{"compound": "RuPd7", "space_group": "Fm-3m", "method": "r2SCAN", "mean net atomic charge of Ru from Bader analysis [e]": 0.40, "mean net atomic charge of Pd from Bader analysis [e]": -0.06}
{"compound": "SmCd2", "space_group": "P6/mmm", "method": "r2SCAN", "occupation n_5d per Sm atom": 2.7, "samarium 5d band centre (filled states only, Fermi level at zero) [eV]": -1.66, "occupation n_4d per Cd atom": 9.9, "cadmium 4d band centre (filled states only, Fermi level at zero) [eV]": -8.99}
{"compound": "Rb2MnSnCl6", "space_group": "Fm-3m", "method": "HSE06", "largest sphere-integrated Mn moment magnitude [μ_B]": 4.45}
{"compound": "Cs2CeP2S7", "space_group": "C2, No. 5", "method": "r2SCAN+rVV10", "mean net atomic charge of Cs from Bader analysis [e]": 0.83, "mean net atomic charge of Ce from Bader analysis [e]": 1.93, "mean net atomic charge of P from Bader analysis [e]": 1.49, "mean net atomic charge of S from Bader analysis [e]": -0.94}
{"compound": "C18H26MgN8O10S2", "space_group": "P-1, No. 2", "method": "r2SCAN+rVV10", "convex hull distance ΔE_hull [meV atom⁻¹]": 218, "atomisation energy per atom [eV per atom]": 4.65, "density [g cm⁻³]": 1.58}
{"compound": "Ca2La3Bi3", "space_group": "P63/mcm, No. 193", "method": "r2SCAN+rVV10", "volume magnetization μ_0M [T]": 0.076, "spin polarisation P(E_F) [%]": 37}
{"compound": "LaYRh4Sn2", "space_group": "P-6m2, No. 187", "method": "r2SCAN", "volume per atom [Å³/atom]": 20.2}
{"compound": "Sc2CoNiGa4", "space_group": "Amm2, No. 38", "method": "r2SCAN", "rigidity modulus [GPa]": 59.1, "Young's modulus of elasticity [GPa]": 152, "Poisson's coefficient ν": 0.29, "density [g cm⁻³]": 6.61, "incompressibility K [GPa]": 119, "universal elastic anisotropy (A_U)": 0.92}
{"compound": "CaZnSbF", "space_group": "P4/nmm, No. 129", "method": "r2SCAN", "pressure coefficient of the band gap dE_g/dP [meV/GPa]": 23.0, "calculated volume deformation potential of the band gap a_V [eV]": -1.28, "calculated dE_g^dir/d ln V [eV]": -1.11, "incompressibility K [GPa]": 55.5}
{"compound": "Tm(OH)2Cl", "space_group": "P21/m, No. 11", "method": "r2SCAN+rVV10", "remark": "4f levels left out", "pressure coefficient of the band gap dE_g/dP [meV/GPa]": 0.5, "calculated volume deformation potential of the band gap a_V [eV]": -0.03, "calculated dE_g^dir/d ln V [eV]": -0.03, "incompressibility K [GPa]": 60.6}
{"compound": "Ca2RhAg3", "space_group": "R-3m, No. 166", "method": "r2SCAN", "elastic stiffness constant C11 [GPa]": 121, "elastic stiffness constant C12 [GPa]": 63.6, "elastic stiffness constant C13 [GPa]": 52.8, "elastic stiffness constant C33 [GPa]": 134, "elastic stiffness constant C44 [GPa]": 32.7, "elastic stiffness constant C14 [GPa]": 9.9}
{"compound": "ScNiRuAl", "space_group": "F-43m, No. 216", "method": "r2SCAN", "mean net atomic charge of Sc from Bader analysis [e]": 1.51, "mean net atomic charge of Ni from Bader analysis [e]": -1.04, "mean net atomic charge of Ru from Bader analysis [e]": -1.99, "mean net atomic charge of Al from Bader analysis [e]": 1.52}